Calculated properties

HSE06 ΔSCF on r2SCAN geometries predicts that a Ga atom (with a share of the trapped electrons; neighbours O at 1.97, 1.97, 2.04 and 2.08 Å; nearest metal Ga at 2.44 Å; 2.24 Å from the defect) at interstitial H (charge -1; as a hydroxyl; nearest metals Ga at 2.2 Å, Zn at 2.5 Å, Ga at 2.5 Å, Ga at 2.7 Å and Ga at 3.1 Å) in amorphous ternary oxide containing gallium and zinc in a mole ratio of 5 to 1 (remark: not checked against measurements; a learned potential made the glass; metals trap two of the electrons; includes a lasting rearrangement of the glass; without the cell's charged background, about 0.2 eV higher per unit of positive charge) has a Ga 2p binding energy relative to the average for gallium in the defect-free film of -0.55 eV. r2SCAN ΔSCF predicts that a Ga atom (with a share of the trapped electrons; neighbours O at 1.89, 1.92 and 1.96 Å; nearest metal Zn at 2.56 Å; 1.62 Å from the defect) at an O vacancy (charge 0; the missing O was bonded to 1 Ga and 2 Zn; nearest metals Zn at 1.3 Å, Ga at 1.6 Å, Ga at 2.8 Å, Zn at 2.9 Å and Zn at 3.4 Å) in amorphous phase of In-Ga-Zn-O with 1:3:6 cation stoichiometry (remark: not checked against measurements; a learned potential made the glass) has a Ga 2p binding energy relative to the average for gallium in the defect-free film of -0.52 eV. LAK ΔSCF on r2SCAN geometries predicts that the nearest metal to an H on metal at an O vacancy holding one H (charge +1) in amorphous ternary oxide containing indium and gallium in a mole ratio of 2 to 1 (remark: not checked against measurements; a learned potential made the glass; without the cell's charged background, about 0.2 eV higher per unit of positive charge; some sites aren't minima in HSE06; some sites include a lasting rearrangement of the glass) has an avg. ΔBE(Ga 2p) (14 Ga sites, vs. mean Ga BE of the defect-free film) of 0.13 eV, a minimum Ga 2p core-level binding-energy shift over 14 Ga sites (relative to the Ga mean in the defect-free film) of -0.33 eV, a highest gallium 2p binding-energy shift among the 14 sites occupied by gallium, with that element's mean in the defect-free film taken as zero of 0.48 eV, a ΔBE(Ga 2p) vs. the defect-free film's Ga mean, avg. of the 7 sites bonded to 3 O + 1 H of 0.22 eV and a ΔBE(Ga 2p) vs. the defect-free film's Ga mean, avg. of the 6 sites bonded to 4 O + 1 H of 0.10 eV. r2SCAN ΔSCF predicts that a Ga atom (neighbours O at 1.81, 1.85, 1.87 and 1.88 Å; nearest metal Ga at 2.81 Å; 2.11 Å from the defect) at an O vacancy (charge +2; the missing O was bonded to 3 Ga; nearest metals Ga at 2.1 Å, Ga at 2.2 Å, Ga at 3.0 Å, Ga at 3.1 Å and Ga at 3.3 Å) in amorphous Ga2O3 (remark: not checked against measurements; a learned potential made the glass; without the cell's charged background, about 0.2 eV higher per unit of positive charge) has a Ga 2p binding energy relative to the average for gallium in the defect-free film of 0.63 eV.